Calculated properties

HfO2 (hafnium oxide) in #29, substitutional Si on the Hf site, charge -1, spin 1/2, about C1 symmetry, nucleus: O with 1 Si at 1.68 Å and 2 Hf at 2.17 to 2.22 Å, 1.68 Å from the atom with the most spin / PBEsol on HSE06 geometries (remark: the electron may be partly the host's own) / a_iso(¹⁷O) -65.6 MHz / anisotropic ¹⁷O hyperfine coupling constant b (A∥ = a + 2b) -9.91 MHz / spin-up minus spin-down electron count in the atom's Voronoi cell 0.065 electrons
a-InGaZnO4 model prepared by cooling at 270 K/ps, O atom (bonded to 3 Ga; to 1 In and 3 Ga without the defect; 3.61 Å from the defect) at interstitial H (charge -1; as a hydroxyl; nearest metals Ga at 2.5 Å, Ga at 2.6 Å, Zn at 2.6 Å, In at 2.7 Å and Ga at 2.8 Å) / r2SCAN meta-GGA (remark: such values missed their lab check; a learned potential made the glass; it may ionize in a larger cell; metals trap two of the electrons, and in HSE06 such forms are almost never as stable as charge +1; includes a lasting rearrangement of the glass) / ¹⁷O C_Q 3.27 MHz / asymmetry parameter of the nuclear quadrupole interaction 0.03
amorphous SiO2 with 4.1 OH per nm², reaction Mo(cht)(CO)3 → Mo(cht)(CO)2* + CO (Mo(cht)(CO)3 = tricarbonyl(cycloheptatriene)molybdenum) at a full inhibitor layer of bis(dimethylamino)dimethylsilane (bound by SiMe2(NMe2)2 + H* → SiC4H12N* + C2H7N; 2.1 per nm²), less one molecule per cell,, 1.45 nm² cell, gas at 10 Pa / transition-state theory on r2SCAN+rVV10 (remark: not checked against measurements; a lower path may exist; an unconfirmed saddle; one patch of a glass that a learned potential made; the reference layer relaxed to a lower form; the slab has a lower form; with estimated vibrations) / Arrhenius activation energy of the surface reaction starting from the adsorbed state at 250 °C 1.82 eV / base-10 logarithm of the Arrhenius A factor for reaction from the adsorbed precursor state in s⁻¹ at 250 °C 12.8 / base-10 logarithm of the unimolecular rate constant from the adsorbed state in s⁻¹ at 250 °C -4.7 / log10 k_r (reverse reaction, k_r in s⁻¹) at 250 °C 9.6 / log10 of the reactive sticking coefficient at 250 °C -16.6
SiO2 on Si(001) under 1.5% biaxial tension, O atom (bonded to 2 Si at 1.63 Å with an angle of 151°; 6.0 Å from the defect's centre; 5.0 Å into the amorphous SiO2 from the interface) at interstitial H (charge +1; 4.7 Å into the amorphous SiO2 from the interface) in a stack / HSE06 ΔSCF (remark: atoms' shifts narrowly missed their lab check; one small model of the interface) / O 1s chemical shift relative to the same atom in the absence of the defect 0.46 eV
bare Ru(0001), Si atom (in C6H18N3Si; bonded to 3 N, and to Ru of the surface) of reacted SiH(NMe2)3 (split into C6H18N3Si (on Ru) and H (on Ru)), coverage 0.99 per nm² / r2SCAN ΔSCF on r2SCAN+rVV10 geometries (remark: its lab check passed, but had no case like this; other products may be lower) / Fermi-referenced Si 2p3/2 XPS binding energy calibrated to a single measured peak 100.70 eV